DFT results

| formula | space group | system | method | remark | result |
|---|---|---|---|---|---|
| Pt2GeSi | Cm | - | mBEEF | - | average DOS within approximately ±0.2 eV of the Fermi level 0.304 states/eV per atom |
| Zr2TaC2 | C2/c, No. 15 | at the lattice parameters of Ti2TaC2 | PBEsol | - | average DOS within approximately ±0.2 eV of the Fermi level 0.424 states/eV per atom |
| HfTiSi | I4/mmm, No. 139 | - | PBEsol | - | average DOS within approximately ±0.2 eV of the Fermi level 0.856 states/eV per atom; isotropic shear modulus μ (Hill approximation) 71.35 GPa; Hill Young's modulus EH 183.9 GPa; C11 188.0 GPa; C12 144.5 GPa; C13 83.12 GPa |
| Ti2Hf3CN4 | P-6m2 | - | LDA | - | average DOS within approximately ±0.2 eV of the Fermi level 0.731 states/eV per atom |
| TaWCSe2 | P3m1 | - | rVV10 | - | average DOS within approximately ±0.2 eV of the Fermi level 0.389 states/eV per atom; isotropic shear modulus μ (Hill approximation) 41.57 GPa; Hill Young's modulus EH 104.4 GPa; C11 214.8 GPa; C12 62.38 GPa; C13 25.92 GPa |
| GeTe3 | P4/mmm, No. 123 | - | PBEsol | doubtful: the k-mesh, or the interpolation on it, may be too coarse | average DOS within approximately ±0.2 eV of the Fermi level 0.387 states/eV per atom; average Fermi velocity 11.56 10⁵ m/s |
| CsRbV2P4 | F-43m, No. 216 | - | optB88-vdW | - | average DOS within approximately ±0.2 eV of the Fermi level 0.495 states/eV per atom; isotropic shear modulus μ (Hill approximation) 2.27 GPa; Hill Young's modulus EH 6.69 GPa; C11 46.80 GPa; C12 45.46 GPa; C44 4.79 GPa |
| AgInSb | Fmmm | - | SG4 | - | average DOS within approximately ±0.2 eV of the Fermi level 0.419 states/eV per atom |